Computed values

When V_O near the a-La2O3/a-SiO2 interface (4.9 Å into the amorphous La2O3 from interface 1, at a site bonded to 4 La) is calculated with TASK (remark: one site in one model; shallow levels aren't counted; includes a wider rearrangement of the stack; the carrier is trapped on other atoms nearby; a lower structure may be missing), the stable charge state q at E_F = E_V (amorphous La2O3) is 2 e and the defect charge state with the Fermi level at the conduction band edge of amorphous La2O3 is -2 e.